Computed values

Cu₂GeSTe₃Zn(010) (Cm)
functional: r²SCAN
r2SCAN E_ads(CH₄, molecular): -0.10 eV

O₃SiV(110) (C2/c)
functional: r²SCAN
r2SCAN E_ads(CH₄, molecular): -0.33 eV